* AsCaIn in P4/nmm, #129: r2SCAN+rVV10 (remark: metallic, and in good metals electrons carry most of the heat) ratio of bulk modulus to shear modulus 1.70, longitudinal sound velocity 3.98 km s⁻¹, transverse speed of sound 2.29 km s⁻¹, mean sound velocity vm 2.54 km s⁻¹, Debye temperature TD 253 K, amorphous limit of the lattice thermal conductivity 0.53 W/mK
* Pu2Rb3Se6Zr in C2/m, #12: r2SCAN+rVV10 net spin moment 0.92 μB per atom